formula & space group & system & theory & remark & computed bandgap energy [eV] & lab value \\
\hline
tetragonal F$_4$LiY & - & (001) slab, 8.0 Å thick film & HISS & - & 10.00 & bulk F4LiY (I41/a): band gap = 10.5 eV \\
CN$_7$V$_8$W$_4$Zr$_4$ & Fmm2, no. 42 & - & HSE06 hybrid DFT & - & 0.00 & - \\
AuInScZn & F-43m, no. 216 & (110) slab, 7.0 Å thick film & r2SCAN meta-GGA & - & 0.00 & - \\
N$_4$VW$_3$ & Imm2, no. 44 & (100) slab, 7.1 Å thick film & HSE06 hybrid DFT & - & 0.00 & - \\
Cs$_2$H$_4$Pd & I4/mmm, no. 139 & - & HISS & - & 4.13 & - \\
AuPdZr$_4$ & P4/mmm, no. 123 & - & HISS & - & 0.00 & - \\
Si$_2$TaZr$_2$ & P4/mbm, no. 127 & (100) slab, 6.8 Å thick film & DFT (PBEsol) & - & 0.00 & - \\
ordered AlP$_{0.5}$Sb$_{0.5}$ & Pmn2$_1$, no. 31 & - & vdW-DF2 & - & 0.57 & - \\
NaSr4Ta3O12 & Im-3m & - & HSE06 hybrid DFT & - & 4.73 & - \\
Ge$_5$S$_2$Se$_2$Te & Cm, no. 8 & - & HISS+SOC & - & 0.53 & - \\
Ge$_3$O$_4$Zn & Pm, no. 6 & - & r2SCAN+rVV10 & - & 1.04 & - \\
As$_2$La & P2$_1$/c, no. 14 & - & HSE06 hybrid DFT & - & 0.43 & - \\
Rb2PBr5 & I4mm & (100) surface, 11.6 Å film & HSE06 hybrid DFT & - & 3.10 & - \\
Pb$_2$S$_3$Sn & - & (100) thin film, ≈8-Å-thick layer, film plane {110} in the underlying cubic frame, outermost Pb exchanged for Hg & HISS+SOC & - & 1.03 & - \\
Ge$_3$MoSiW & Cm, no. 8 & (010) slab, 9.8 Å thick film & WC & - & 0.00 & - \\
IrPZr$_2$ & P2$_1$/m, no. 11 & (010) slab, 5.7 Å thick film & SG4 & - & 0.00 & - \\
Ni$_2$SnZr$_2$ & P4$_2$/mnm, no. 136 & - & HSE06 hybrid DFT & - & 0.00 & - \\
ordered GaSb$_{0.25}$P$_{0.75}$ & P6$_3$mc, no. 186 & - & HSE06 hybrid DFT & - & 1.25 & - \\
HgAs2 & P-3m1 & (10-11) surface, 13.9 Å film & HSE06 hybrid DFT & - & 0.00 & - \\
Al$_3$MgRu$_2$ & P4/mmm, no. 123 & (110) slab, 8.7 Å thick film & HISS & - & 0.00 & - \\
Ag$_2$Ta$_3$ & I4/mmm, no. 139 & (110) slab, 7.1 Å thick film & HSE06 hybrid DFT & - & 0.00 & - \\
Ge$_2$Sn & Imma, no. 74 & (001) slab, 6.0 Å film with H-terminated surfaces & DFT (PBEsol) & - & 0.69 & - \\
Co$_2$Cs$_4$F$_2$S$_3$Se & Cm, no. 8 & - & GW (G₀W₀@PBEsol) & - & 1.29 & - \\
B$_2$Fe$_2$Gd & I4/mmm, no. 139 & (101) slab, 13.4 Å thick film & PBEsol+DMFT & 4f levels left out & 0.00 & - \\